Computed values

PET-OMat-S (machine-learned potential) gives 3R-CaSi2 [R-3m] (+1.2% uniaxial strain along [1-100]) an E_strain of 1.267 meV atom⁻¹ and a stress along the uniaxial loading direction (positive for tension) of 1.392 GPa.